SrLaCa2Au4Ga4 (C2/m, #12) / SOGGA (remark: doubtful: it includes the strain energy of another functional's geometry) / heat of formation: -0.67 eV per atom
MgZr6Sn (P-6m2, #187) / LDA / heat of formation: -0.21 eV per atom
NiCu4Al2 (R3m, #160) / LDA (remark: doubtful: it includes the strain energy of another functional's geometry) / heat of formation: -0.07 eV per atom
Sc4Co3RuC8 (I-42m, #121) / r2SCAN / heat of formation: -0.36 eV per atom